Computed values

Q: What does DD-PBE0 on HSE06 geometries give for a pair made of Zn replacing In and a F interstitial in bixbyite In2O3 (charge -1, spin 1/2, on the In site with 6 O at a mean 2.18 Å, about C1 symmetry, nucleus: In with 1 F at 2.15 Å and 6 O at 2.15 to 2.28 Å, 2.2 Å from the atom with the most spin) (remark: the isotropic part lacks core polarization)?
A: The isotropic ¹¹⁵In hyperfine coupling a is -70.4 MHz and the axial ¹¹⁵In hyperfine coupling b (A∥ = a + 2b) is -1.11 MHz.